Calculated properties

At the r2SCAN+rVV10 level, TiMnSe4 (space group P2/m) shows an exfoliation energy of 20.7 meV/Å², an exfoliation energy of 74 meV/atom, a layer states at Fermi level of 0.27 per eV per atom, a layer band overlap of 0.44 eV and a layer work function of 5.47 eV.

At the r2SCAN meta-GGA level, the (101) surface of La2TiO5 (space group Pnma) (ending in O over Ti) shows a surface energy of 1.02 J/m2.

According to HSE06 hybrid DFT, a vacancy on the aluminum sublattice (VAl) in Al3Sr3Ge2SbO14 (space group P321) has a transition level above valence band (-1/-2) of 2.38 eV, a transition level below conduction band (-1/-2) of 3.09 eV, a transition level above valence band (-2/-3) of 2.64 eV and a transition level below conduction band (-2/-3) of 2.83 eV.

At the r2SCAN with HSE06 band edges level, a substitutional nitrogen impurity at the oxygen site (NO) in Bi2TbO4Br (space group P4/mmm) (remark: 4f levels left out) shows a transition level above valence band (+3/+2) of 0.93 eV, a transition level below conduction band (+3/+2) of 1.34 eV, a transition level above valence band (0/-1) of 1.26 eV and a transition level below conduction band (0/-1) of 1.02 eV.

According to r2SCAN+rVV10, a substitutionally disordered alloy of AgInTe0.5Se1.5 (space group I-42d) has a volume of 28.9 Å³/atom.

At the r2SCAN meta-GGA level, a dilute Mn solute in SrRuO3 (space group Pnma) (remark: it replaces Ru) shows a heat of solution at saturation of 0.21 eV, a change of volume of -0.8 Å³ per solute atom and a solute moment of -3.4 μB.

At the r2SCAN+rVV10 with HSE06 band edges level, yttrium on the scandium site (YSc) in ScYSe3 (space group C2/m) (2d (0, 0.5, 0.5), growth limit minimizing the defect's ΔH_f) shows a formation energy with Fermi level in mid gap of -0.05 eV.

According to r2SCAN+rVV10 with HSE06 band edges, Sn on Sb's site in Sb2S3 (space group C2/m) (site 4i at 0.25 0 0.68) (remark: further charges may be stable) has a transition level above valence band (+1/-1) of 0.51 eV and a transition level below conduction band (+1/-1) of 1.25 eV.

At the r2SCAN with HSE06 band edges level, a substitutional lanthanum impurity at the strontium site (LaSr) in WSrBa2O6 (space group C2/m) (remark: further charges may be stable) shows a unpaired electrons (charge +1) of 0.00 and a unpaired electrons (charge 0) of 1.

At the r2SCAN with HSE06 band edges level, a substitutional tantalum impurity at the zirconium site (TaZr) in HfZrO4 (HZO) (space group Cmmm) (Δμ at the growth limit of lowest defect ΔH_f) (remark: further charges may be stable) shows a formation energy with Fermi level at valence band top (charge +1) of -3.89 eV.

At the r2SCAN with HSE06 band edges level, a vacancy on the zinc sublattice (VZn) in AlZnAsSe (space group R3m) (remark: further charges may be stable) shows an emission width at 300 K (electron capture at charge -1) of 0.40 eV.

At the r2SCAN meta-GGA level, the (11-1) surface of PdAuF4 (space group C2/c) (ending in half a plane of F over Au) shows a work function of 7.05 eV.